DFT results

RPBE//rev-vdW-DF2 predicts that the reaction Ru(Me-amd)* → Ru(CH3NC(CH3)NCH2)* + H* on Ru(10-15) (Me-amd: N,N'-dimethylacetamidinate) has an E_a from the adsorbed reactant of 0.46 eV.
optB88-vdW//rev-vdW-DF2 gives the elementary step NH2* → NH* + H* at the Al/Sc-terminated (111) surface of Al3Sc (remark: the same calculation in rev-vdW-DF2 missed its lab check) an E_a from the adsorbed reactant of 0.99 eV.